First-principles data

PdPtAgIn (F-43m) by r2SCAN meta-GGA => Fermi-level density of states 0.37 per eV per atom
CCoInSc$_2$ (P4/mmm) by r2SCAN meta-GGA => Fermi-level density of states 0.48 per eV per atom
Y2AgAu4Ga3 (P-4m2) by r2SCAN meta-GGA => Fermi-level density of states 0.48 per eV per atom
BaI$_4$La (C2/c) by r2SCAN+rVV10 => Fermi-level density of states 0.016 per eV per atom